DFT results

compound, symmetry, system, experimental value, functional, remark, result
Zr6Co16Ge7, Fm-3m, -, -, r2SCAN+DMFT at 600 K with a fixed double counting, -, change in resistivity ρ on lowering the assumed scattering rate from Γ to Γ/10 68 %
spinel MnSc2S4, -, -, -, "r2SCAN with the gap of HSE06, with independent particles", -, film extinction coefficient at 248 nm 1.01; n_film(248 nm) 2.55
melilite-type Ba2CuGe2O7, -, -, -, Boltzmann equation in r2SCAN+U, -, r2SCAN+U BTE mode-averaged phonon linewidth normalized by frequency at room temperature 9.41 %
La2Fe2S5, Cmc21, -, -, HSE06, -, calculated band-gap energy 1.85 eV
Li2CN2 (lithium cyanamide), "I4/mmm, #139", -, -, r²SCAN, -, B_0 53 GPa
(114) Ca3Ni4Si4 surface, "Immm, #71", non-spin-polarized, -, r²SCAN, -, surface energy per unit area 1.18 J m⁻²
Sc4Sb3Se, "Cmmm, #65", -, -, "Ziman's formula (on r2SCAN's electron-phonon coupling, with PBEsol's spin-orbit correction)", -, (1/ρ)(dρ/dT) of the phonon-limited resistivity at room temperature in r2SCAN with any SOC correction 0.369 % per K
Ta5Rh, "C2/m, #12", -, -, "the Boltzmann equation for a metal (r2SCAN, scaled by Ziman's formula, with PBEsol's spin-orbit correction)", -, "electrical resistivity due to phonon scattering at 77 K in the Ziman approximation, using r2SCAN with any correction for spin-orbit interaction 2.43 μΩ·cm"
Cs2NiF6, Fm-3m, -, -, r²SCAN, -, density ρ 4.13 g/cm^3; ΔE vs. competing phases -118 meV/atom; atomisation energy per atom 3.76 eV/atom
Gd2Ni2Cl, "P6_3/mmc, #194", -, -, r2SCAN+rVV10, -, net magnetization 0.00 μB per atom
Ba4Zr3O10, "I4/mmm, #139", -, -, "r2SCAN, harmonic", -, "min. optical phonon freq. at Γ (DFT-r2SCAN, neg. if imag.) 56 cm-1; highest Γ-point phonon frequency without LO-TO splitting (r2SCAN) 697 cm-1; lowest wavenumber of the cell-doubling phonons calculated with r2SCAN (negative if imaginary) 29 cm-1; softest unstable phonon frequency calculated with the r2SCAN functional (negative, or 0 if there is none) 0 cm-1; maximum phonon frequency (r2SCAN) 790 cm-1; mode-averaged phonon frequency ω_avg from the r2SCAN meta-GGA 268 cm-1"
Ca3Ti2O7, Cmc21, -, density = 3.75 g/cm³ (annealed at 1200 C), r2SCAN+rVV10, -, density ρ 3.85 g/cm^3; ΔE vs. competing phases 12 meV/atom; atomisation energy per atom 6.49 eV/atom
Pt8In2P, "P4/mmm, #123", -, -, r²SCAN, -, net magnetization 0.00 μB per atom
ScInS3, R3m, -, -, HSE06, -, calculated minimum direct energy gap 2.42 eV; calculated band gap with SOC 2.39 eV
Sc6Sb5S, "C2/m, #12", -, -, r²SCAN, -, r2SCAN product λ⟨ω²⟩ of EPC constant and mean square phonon frequency 79 meV²; logarithmic average phonon frequency ω_log in r2SCAN 19.6 meV
(101) LaGaTe2 surface, "P2_1/m, #11", -, -, r2SCAN+rVV10, -, surface energy per unit area 0.60 J m⁻²
Sn(PO4)(OH), "P-1, #2", -, -, r2SCANh, without LO-TO splitting, highest phonon wavenumber at q = 0 (without LO–TO splitting) 3535 cm-1
(211) BaCu3Se3 surface, "Pm-3n, #223", -, -, r²SCAN, -, E_vac − E_F 4.59 eV
CaYTl, "P6_3/mmc, #194", -, -, r²SCAN, -, net magnetization 0.00 μB per atom
CoAl3O6, "R3, #146", -, -, r²SCAN, -, density ρ 4.60 g/cm^3; ΔE vs. competing phases 24 meV/atom; atomisation energy per atom 6.04 eV/atom
FeSbO4 (iron antimonate), "Cmmm, #65", temperature: 300, -, Boltzmann equation in r2SCAN+U, -, "mode-averaged phonon linewidth normalized by frequency at room temperature in r2SCAN with a Hubbard U correction 1.0 %; relative contribution of phonon coherences to the lattice thermal conductivity at room temperature (BTE, r2SCAN+U) 0.80 %"
Sc3Se2S2, "C2/m, #12", -, -, r2SCAN+rVV10, -, mean atomic volume 21.0 Å^3/atom
LiHgPO4, "Pnma, #62", -, -, r2SCANh, without LO-TO splitting, highest phonon wavenumber at q = 0 (without LO–TO splitting) 1122 cm-1
(112) LiBa3Ti5Ta3O21 surface, "Cmc2_1, #36", -, -, r²SCAN, -, surface energy per unit area 1.08 J m⁻²
ZrSnTe4, "Cmc2_1, #36", -, -, "AMSET without the carriers' screening of phonons (r2SCAN's bands fitted to HSE06's, with spin-orbit coupling)", -, hole mobility at 600 K (AMSET) 66 cm²/Vs; peak thermoelectric power factor (PF) for holes calculated with AMSET at 600 K 10.2 μW/(cm K²); Seebeck coefficient calculated with AMSET at 600 K and a hole concentration of 10¹⁹ cm⁻³ 266 μV K⁻¹; peak p-type ZT at 600 K with an assumed lattice thermal conductivity 0.44; AMSET hole mobility along the second-best axis at 600 K 68 cm²/Vs; inverse hole lifetime due to polar phonons in the impurity-free crystal at 600 K 61.7 per ps
Tb2Co2In, "Cmmm, #65", -, -, r²SCAN, -, mean atomic volume 21.0 Å^3/atom
HfZr5C5, "Cm, #8", -, -, r²SCAN, -, mean atomic volume 14.2 Å^3/atom
La3GaGe3, "Imm2, #44", -, -, r²SCAN, -, net magnetization 0.13 μB per atom
LaHg2Bi, "P4/mmm, #123", -, -, PBEsol, -, G 25 GPa; Young's modulus E 66 GPa
FeSi-type osmium monosilicide, -, -, -, r²SCAN, -, clamped-ion permittivity ε_∞ computed with the r2SCAN functional 20.99
Cd2Sn3O8, "P4_332, #212", -, -, HSE06, -, calculated band-gap energy 3.09 eV
Cu2ZnSiTe2Se2, "C2, #5", -, -, r²SCAN, -, LTC in the direction of easiest heat flow at room temperature from the phonon Boltzmann equation at the r2SCAN level 6.06 W/mK